DFT results

Within r2SCAN+rVV10, CuAu2TiSe4 (space group P21/m) (remark: the magnetic order is undecided) is found to have a largest atomic moment of 0.64 μB, a magnetisation of 0.00 T, a size of the spin polarisation at Fermi level of 0.00 % and a lead of parallel spins over the best other order of -1 meV per magnetic atom.
Within HSE06 hybrid DFT, Ga1 O4 Ru1 (space group I41md, tetragonal) is found to have a largest atomic moment of 1.51 μB, a magnetisation of 0.00 T and a lead of parallel spins over the best other order of -90 meV per magnetic atom.
As1 Cu1 F5 (space group P-1, triclinic) was studied in r2SCAN+rVV10, where its largest atomic moment equals 0.76 μB, its magnetisation equals 0.00 T and its lead of parallel spins over the best other order equals -1 meV per magnetic atom.
Within r2SCAN meta-GGA, Hf6MnSb2 (space group P-62m) is found to have a largest atomic moment of 2.65 μB, a magnetisation of 0.00 T, a size of the spin polarisation at Fermi level of 0.00 % and a lead of parallel spins over the best other order of -27.7 meV per magnetic atom.
Within DFT (PBEsol), Ni2 Pd11 Sn3 (space group P4/mmm, tetragonal) (remark: the magnetic order is undecided) is found to have a largest atomic moment of 0.78 μB, a magnetisation of 0.00 T, a size of the spin polarisation at Fermi level of 0.00 % and a lead of parallel spins over the best other order of 0.0 meV per magnetic atom.
Co1 F3 O2 Sn2 (space group C2/m, monoclinic) was studied in r2SCAN+U+rVV10 (remark: the magnetic order is undecided), where its largest atomic moment equals 2.68 μB, its magnetisation equals 0.00 T, its size of the spin polarisation at Fermi level equals 0.00 % and its lead of parallel spins over the best other order equals -4 meV per magnetic atom.
Within r2SCAN meta-GGA, Co3 Si1 (space group Fm-3m, cubic) is found to have a largest atomic moment of 1.81 μB, a magnetisation of 1.18 T, a size of the spin polarisation at Fermi level of 53 % and a lead of parallel spins over the best other order of 133 meV per magnetic atom.
Within r2SCAN+U+rVV10, Cu2 Ni1 O3 (space group Pmmn, orthorhombic) is found to have a largest atomic moment of 1.65 μB, a magnetisation of 0.00 T and a lead of parallel spins over the best other order of -84 meV per magnetic atom.
Ti2RuO (space group P21/m) was studied in r2SCAN meta-GGA, where its largest atomic moment equals 0.20 μB, its magnetisation equals 0.00 T and its size of the spin polarisation at Fermi level equals 0.00 %.
Within r2SCAN meta-GGA, O5 Ru1 Sr3 (space group C2/c, monoclinic) is found to have a largest atomic moment of 1.16 μB, a magnetisation of 0.00 T and a lead of parallel spins over the best other order of -25 meV per magnetic atom.
Se4 Te1 Ti2 V1 (space group P1, triclinic) was studied in r2SCAN+rVV10, where its largest atomic moment equals 2.19 μB, its magnetisation equals 0.00 T, its size of the spin polarisation at Fermi level equals 0.00 % and its lead of parallel spins over the best other order equals -26 meV per magnetic atom.
Within r2SCAN meta-GGA, L12 TiZn3 (space group Pm-3m) is found to have a largest atomic moment of 0.70 μB, a magnetisation of 0.00 T, a size of the spin polarisation at Fermi level of 0.00 % and a lead of parallel spins over the best other order of -25.7 meV per magnetic atom.
Within r2SCAN meta-GGA, Mg1 O3 Re1 (space group R3c, rhombohedral) is found to have a largest atomic moment of 1.30 μB, a magnetisation of 0.00 T and a lead of parallel spins over the best other order of -227 meV per magnetic atom.
BaMnSc2S5 (space group Cmc21) was studied in r2SCAN meta-GGA, where its largest atomic moment equals 4.27 μB, its magnetisation equals 0.00 T and its lead of parallel spins over the best other order equals -15 meV per magnetic atom.
Within r2SCAN+U+rVV10, MgFe2Si4O12 (space group P-1) is found to have a largest atomic moment of 3.90 μB, a magnetisation of 0.00 T and a lead of parallel spins over the best other order of -2 meV per magnetic atom.
Within r2SCAN meta-GGA, Nb1 Sb4 V1 (space group Cm, monoclinic) (remark: the magnetic order is undecided) is found to have a largest atomic moment of 0.42 μB, a magnetisation of 0.00 T, a size of the spin polarisation at Fermi level of 0.00 % and a lead of parallel spins over the best other order of -1 meV per magnetic atom.